Task: estimate the r²SCAN result for orthorhombic La3Au4Si4 (Immm, no. 71).
Answer: avg. Im ε_inter for λ from 800 to 2500 nm 25

Q: What does r²SCAN give for tetragonal Y2RuGa4Ge2 (I4/mmm, no. 139)?
A: The avg. Im ε_inter for λ from 800 to 2500 nm is 27.

Task: estimate the r²SCAN result for YTiGe (P4/nmm).
Answer: avg. Im ε_inter for λ from 800 to 2500 nm 17

Q: What does r²SCAN give for tetragonal BaPt3P (P4/nmm, no. 129)?
A: The avg. Im ε_inter for λ from 800 to 2500 nm is 25.

Task: estimate the r²SCAN result for tetragonal Pd6AgAu (P4/mmm, no. 123).
Answer: avg. Im ε_inter for λ from 800 to 2500 nm 33

Q: What does r²SCAN give for trigonal CoSi4 (P3121, no. 152)?
A: The avg. Im ε_inter for λ from 800 to 2500 nm is 28.

Task: estimate the r²SCAN result for trigonal Pd7Cu4Sn (P-3m1, no. 164).
Answer: avg. Im ε_inter for λ from 800 to 2500 nm 33

Q: What does r²SCAN give for TiNiAs (Pnma)?
A: The avg. Im ε_inter for λ from 800 to 2500 nm is 28.

Task: estimate the r²SCAN+rVV10 result for Y4SbTe2S (P2/m).
Answer: avg. Im ε_inter for λ from 800 to 2500 nm 16

Task: estimate the r²SCAN result for monoclinic PtSc4Se2S (P2/m, no. 10).
Answer: avg. Im ε_inter for λ from 800 to 2500 nm 18

Task: estimate the r²SCAN result for tetragonal Co2Ga (I4/mmm, no. 139).
Answer: avg. Im ε_inter for λ from 800 to 2500 nm 19

Q: What does r²SCAN give for tetragonal La2Pd4SnP3 (P-4m2, no. 115)?
A: The avg. Im ε_inter for λ from 800 to 2500 nm is 28.